DFT results

We ran r2SCAN+rVV10 on Rb2HfI5Br (I4mm) and found that its electrons per atom (filled shells, Rb 4p) is 6.0, its band centre from the valence band top (filled shells, Rb 4p) is -10.43 eV, its electrons per atom (filled shells, Hf 5d) is 2.6, its electrons per atom (filled shells, I 5p) is 5.4, its band centre from the valence band top (filled shells, I 5p) is -1.61 eV and its electrons per atom (filled shells, Br 4p) is 5.4. We ran r2SCAN meta-GGA on Mn3CoAsP3 (Pm) and found that its electrons per atom (filled shells, As 4p) is 3.6, its band centre from the Fermi level (filled shells, As 4p) is -4.56 eV, its electrons per atom (filled shells, P 3p) is 3.7 and its band centre from the Fermi level (filled shells, P 3p) is -4.76 eV. We ran r2SCAN meta-GGA on Cr4Mn2Ga3C3 (C2/c) and found that its electrons per atom (filled shells, Cr 3d) is 5.1, its band centre from the Fermi level (filled shells, Cr 3d) is -2.48 eV, its electrons per atom (filled shells, Mn 3d) is 5.6, its band centre from the Fermi level (filled shells, Mn 3d) is -2.83 eV, its electrons per atom (filled shells, Ga 4s) is 1.1 and its band centre from the Fermi level (filled shells, Ga 4s) is -6.72 eV. When VFe8 (I4/mmm) is calculated with r2SCAN meta-GGA, the electrons per atom (filled shells, V 3d) is 3.9, the band centre from the Fermi level (filled shells, V 3d) is -2.37 eV, the electrons per atom (filled shells, Fe 3d) is 6.8 and the band centre from the Fermi level (filled shells, Fe 3d) is -2.36 eV. When Sr3Zn2In (P4/mmm) is calculated with r2SCAN meta-GGA, the electrons per atom (filled shells, Zn 3d) is 10, the band centre from the Fermi level (filled shells, Zn 3d) is -7.19 eV, the electrons per atom (filled shells, In 5s) is 1.7, the band centre from the Fermi level (filled shells, In 5s) is -5.08 eV, the electrons per atom (filled shells, In 5p) is 2.9 and the band centre from the Fermi level (filled shells, In 5p) is -1.12 eV. When V5CrGa2 (I4/mmm) is calculated with r2SCAN meta-GGA, the electrons per atom (filled shells, V 3d) is 3.9, the band centre from the Fermi level (filled shells, V 3d) is -1.82 eV, the electrons per atom (filled shells, Cr 3d) is 5.2, the band centre from the Fermi level (filled shells, Cr 3d) is -1.92 eV, the electrons per atom (filled shells, Ga 4s) is 1.1 and the band centre from the Fermi level (filled shells, Ga 4s) is -7.31 eV. When TaOIBrCl (C2/m) is calculated with r2SCAN+rVV10, the electrons per atom (filled shells, Ta 5d) is 2.8, the band centre from the valence band top (filled shells, Ta 5d) is -3.95 eV, the electrons per atom (filled shells, O 2p) is 4.8, the band centre from the valence band top (filled shells, O 2p) is -3.94 eV, the electrons per atom (filled shells, I 5p) is 5.1 and the band centre from the valence band top (filled shells, I 5p) is -1.59 eV. We ran r2SCAN meta-GGA on Cu2ZnZrS4 (I-42m) and found that its electrons per atom (filled shells, Cu 3d) is 9.7, its band centre from the valence band top (filled shells, Cu 3d) is -1.60 eV, its electrons per atom (filled shells, Zn 3d) is 10, its band centre from the valence band top (filled shells, Zn 3d) is -7.03 eV, its electrons per atom (filled shells, Zr 4d) is 2.6 and its electrons per atom (filled shells, S 3p) is 4.9. We ran r2SCAN meta-GGA on CrCoIr3 (P-1) and found that its electrons per atom (filled shells, Cr 3d) is 5.0, its band centre from the Fermi level (filled shells, Cr 3d) is -2.34 eV, its electrons per atom (filled shells, Co 3d) is 7.7, its band centre from the Fermi level (filled shells, Co 3d) is -2.65 eV, its electrons per atom (filled shells, Ir 5d) is 7.9 and its band centre from the Fermi level (filled shells, Ir 5d) is -3.88 eV. We ran r2SCAN meta-GGA on cesium hexafluoroniobate (CsNbF6) (R-3) and found that its electrons per atom (filled shells, Cs 5p) is 6.0, its band centre from the valence band top (filled shells, Cs 5p) is -3.03 eV, its electrons per atom (filled shells, Nb 4d) is 2.2, its band centre from the valence band top (filled shells, Nb 4d) is -2.60 eV, its electrons per atom (filled shells, F 2p) is 5.5 and its band centre from the valence band top (filled shells, F 2p) is -1.05 eV. We ran r2SCAN+rVV10 on C14H6CoKN2O8 (I4_1/a) and found that its electrons per atom (filled shells, K 3p) is 6.0, its band centre from the valence band top (filled shells, K 3p) is -11.52 eV, its electrons per atom (filled shells, Co 3d) is 7.3, its band centre from the valence band top (filled shells, Co 3d) is -1.31 eV, its electrons per atom (filled shells, C 2p) is 2.5 and its band centre from the valence band top (filled shells, C 2p) is -5.55 eV. We ran r2SCAN+rVV10 on C7H11NO3S (Cc) and found that its electrons per atom (filled shells, N 2p) is 3.5, its band centre from the valence band top (filled shells, N 2p) is -3.85 eV, its electrons per atom (filled shells, S 3p) is 1.6 and its band centre from the valence band top (filled shells, S 3p) is -6.67 eV.